DFT results

## CoMo₃ (space group Immm), +1% uniaxial strain parallel to [001]
LDA+SOC results
calculated bandgap: 0.0 eV

## SrHSBr (space group P63mc)
HSE06 results
wavenumber of the lowest-lying optical phonon at the Brillouin zone centre (negative if imaginary): 12.04 1/cm

## CdPb₂Se₆Sn₃ (space group C2/m), lattice fixed to that of Pb₂CdSn₃S₆
PBEsol results
remark: without LO-TO splitting
highest optical phonon frequency at Γ: 169 1/cm

## Al₂PSb (space group I4̄2d)
r2SCAN+rVV10 results
calculated Eg^dir: 1.465 eV